Simulation summary

crystal & space group & case & theory & remark & result \\
\hline
strontium metaborate & Pbcn & (001)-oriented surface & r2SCAN & - & surface energy 0.4 J/m² \\
ordered inverse spinel magnesium indium oxide & P4$_1$22 & - & r2SCAN & - & volume 12 Å³ per atom \\
potassium hexaboride & Pm-3m & - & r2SCAN & - & contrast of the reflectance between polarisations at 555 nm 0 points \\
RbNbO3 & P4mm & - & a fit to the RPA's screening (on r2SCAN's bands) & - & inverse range of the screening 1.34 Å⁻¹ \\
tetraarsenic pentasulfide & P2$_1$/m & - & r2SCAN+rVV10 & - & net moment 0.0 μB per atom \\
mercurous molybdate & C2/c & - & r2SCAN with independent particles and HSE06's gap, where absorption reaches 1 per μm & by direct transitions alone, 0.46 eV above the indirect gap & photon energy at which absorption reaches 1 per μm 3.62 eV \\
LuAP & P6$_3$cm & - & r2SCAN & - & energy of formation -3.6 eV per atom \\
Ti3SnO8 & Immm & - & a calculation of effective masses (r2SCAN on HSE06's structure, without spin-orbit coupling) & - & holes' distance to the next band at their edge 0.55 eV \\